Calculated properties

| Formula | System | Method | Remark | Lowest segregation energy relative to an interstitial site in bulk TaN (negative = favored) [eV] |
|---|---|---|---|---|
| Al interstitial at the (11-21) twin boundary in WC-type TaN | one solute per 0.66 nm² of boundary area | RPBE | not checked against measurements | -5.90 |